[r²SCAN+rVV10] NaPuSnCl6 [P-31c, #163]: energy of formation = -1.94 eV/atom
[DFT-r2SCAN] NiPd6Zn2 [P42/mnm, #136]: energy of formation = -0.31 eV/atom